First-principles data

GaNi$_8$ (I4/mmm, tetragonal)
functional: hybrid DFT (HSE06)
remark: doubtful: the cell isn't fully relaxed
electronic density of states near the Fermi level (within about 0.2 eV): 0.403 states/eV per atom
spin polarization ratio near the Fermi energy: -43.60 %
maximum local spin moment: 0.857 Bohr magnetons